Calculated properties

V5Pt (Cmmm) / optB88-vdW (remark: doubtful: it includes the strain energy of another functional's geometry) / heat of formation: -0.26 eV/atom
NbN2F4 (P-1) / PBEsol / mean density of states in a window of roughly ±0.2 eV centred on E_F: 0.557 states/eV per atom
orthorhombic Mo₃V₅ (Cmmm, No. 65) / PBEsol (remark: without LO-TO splitting) / highest Γ-point phonon frequency: 316 cm-1
orthorhombic ordered Ga₀.₇₅Al₀.₂₅N (Amm2, No. 38), +3% axial strain in the [001] direction / r2SCAN / longest Al–neighbour distance in the first coordination sphere: 1.911 Å / average transverse strain: -1.010 %
tetragonal barium peroxide (I4/mmm, No. 139), +1.5% axial strain in the [001] direction / r2SCAN / E(ε) − E(0): 1.386 meV atom⁻¹ / longitudinal stress in uniaxial tension (+) or compression (−): 1.718 GPa
ZnMgPtSb (F-43m), on the lattice of LiMgPtSb / N12 / mean density of states in a window of roughly ±0.2 eV centred on E_F: 0.447 states/eV per atom / mean magnitude of the group velocity on the Fermi surface: 7.506 10⁵ m/s
CaTaNO2 (P4mm) / PBEsol / minimum optical phonon frequency ω_min at the Γ point (imaginary modes negative): 119.5 cm-1 / orientationally averaged electronic relative permittivity ε_r,∞: 5.516 / directionally averaged long-wavelength refractive index: 2.349
rhombohedral ordered Si₀.₃Ge₀.₇ (R3m, No. 160) / Tersoff (force field) (remark: without LO-TO splitting) / highest Γ-point phonon frequency: 495 cm-1
tetragonal AlZn₂LiO₄ (I4̄2m, No. 121) / PBEsol / calculated minimum direct band gap: 2.429 eV
Ga2SbBi (I-42d) / MACE-MPA-0 (machine-learned potential) (remark: without LO-TO splitting) / highest Γ-point phonon frequency: 192 cm-1
AlS (P63/mmc), at 1.5 GPa / optPBE-vdW / minimum optical phonon frequency ω_min at the Γ point (imaginary modes negative): 31.40 cm-1
rhombohedral ordered ScTe₀.₅S₀.₅ (R3̄m, No. 166) / r²SCAN+rVV10+SOC / mean density of states in a window of roughly ±0.2 eV centred on E_F: 0.442 states/eV per atom / mean magnitude of the group velocity on the Fermi surface: 2.888 10⁵ m/s
tetragonal GeSe (germanium monoselenide) (I4/m, No. 87) / revTPSS (remark: doubtful: it includes the strain energy of another functional's geometry) / heat of formation: -0.17 eV/atom [expt.: GeSe (Pnma): formation enthalpy = -50.3 kJ/mol (298.15 K, fluorine combustion calorimetry)]
LaInF6 (Fm-3m), +2% biaxial strain in the (001) plane, other dimensions held / vdW-DF3-opt1 (remark: without LO-TO splitting) / highest Γ-point phonon frequency: 547 cm-1
cubic Pd₇Mn (Fm3̄m, No. 225), using the MnFe₇ cell parameters / TPSS / net magnetization: 0.67 μB/atom
cubic Fe₄YMg (F4̄3m, No. 216) / PBEsol / heat of formation: 0.00 eV/atom
Nb3CN2 (Amm2) / HSE06 / average volume per atom: 11.5 A^3/atom
trigonal ordered Mg₀.₆Zn₀.₄ (P3̄m1, No. 164) / PET-MAD-S 1.6 (machine-learned potential) (remark: without LO-TO splitting) / highest Γ-point phonon frequency: 288 cm-1
GaAl3N2P2 (P3m1), +3% biaxial strain in the (0001) plane / r2SCAN / strain perpendicular to the (0001) plane: -1.832 %
tetragonal InHfMg₂ (P4/mmm, No. 123) / SOGGA11 / minimum optical phonon frequency ω_min at the Γ point (imaginary modes negative): 107.0 cm-1
orthorhombic ZrHfCN (Pmma, No. 51) / HISS / mean density of states in a window of roughly ±0.2 eV centred on E_F: 0.284 states/eV per atom
hexagonal PtRhTa (P6₃/mmc, No. 194) / HSE06 / C33: 489.6 GPa / C44: 41.02 GPa / ν_H: 0.383 / polycrystalline longitudinal sound velocity: 4.647 km/s / polycrystalline transverse sound velocity: 2.027 km/s / Debye characteristic temperature from elastic data: 272.7 K
tetragonal ordered In₀.₄Al₀.₆N (I4̄m2, No. 119) / TM / heat of formation: -0.79 eV/atom
trigonal ordered In₀.₅Ga₀.₅Sb₀.₇₅As₀.₂₅ (P3m1, No. 156), biaxially strained by +3% in the (0001) plane, cell otherwise fixed / r²SCAN+rVV10 / calculated E_g: 0.00 eV